DFT results

amorphous 1:1:4 indium-gallium-zinc oxide, Zn atom (neighbours O at 1.96, 1.97 and 2.04 Å; H at 1.59 Å; nearest metal Zn at 3.02 Å; 1.59 Å from the defect) at interstitial H (charge -1; as H on metal; nearest metals Zn at 1.6 Å, Ga at 2.2 Å, Ga at 2.6 Å, Ga at 3.0 Å and Zn at 3.1 Å) / LAK on r2SCAN geometries (remark: such values missed their lab check; a learned potential made the glass; usually not the lowest form at this charge; includes a lasting rearrangement of the glass) / C_Q(⁶⁷Zn): -20.1 MHz / electric-field-gradient (EFG) asymmetry η: 0.29
amorphous Ga-Zn-O with Ga:Zn = 5:1, Zn atom (bonded to 5 O at 1.95 to 2.49 Å), pristine structure from quench run 8 / r2SCAN with semicore states (remark: such values missed their lab check; a learned potential made the glass; the sign means little, as η is near 1) / C_Q(⁶⁷Zn): 17.8 MHz
amorphous Ga-Zn-O with Ga:Zn = 1:2, Zn atom (bonded to 5 O; 3.45 Å from the defect) at an O vacancy (charge +2; the missing O was bonded to 1 Ga and 2 Zn; nearest metals Zn at 1.8 Å, Ga at 1.9 Å, Zn at 2.2 Å, Ga at 3.1 Å and Zn at 3.4 Å) / HSE06 on r2SCAN geometries (remark: such values missed their lab check; a learned potential made the glass; includes a lasting rearrangement of the glass) / C_Q(⁶⁷Zn): 20.7 MHz
amorphous 3:1:2 indium-gallium-zinc oxide, Zn atom (bonded to 5 O; 3.78 Å from the defect) (the higher in coupling of 2 such) at an O vacancy with one H 2.8 Å away (charge -1; as H on metal; the missing O was bonded to 2 In, 1 Ga and 1 Zn; the metals nearest to the vacant site are In at 1.5 Å, In at 2.1 Å, Zn at 2.2 Å, Ga at 2.2 Å and Ga at 3.4 Å) / LAK on r2SCAN geometries (remark: such values missed their lab check; a learned potential made the glass; metals trap two of the electrons, and in HSE06 such forms are almost never as stable as charge +1) / C_Q(⁶⁷Zn): -24.4 MHz